When MgCdZnO3 (space group P3m1) (+4.5% uniaxial strain along [0001]) is calculated with PET-OMAD-S (machine-learned potential), the strain energy per atom is 14.04 meV atom⁻¹ and the σ_uniaxial (tensile > 0) is 7.897 GPa.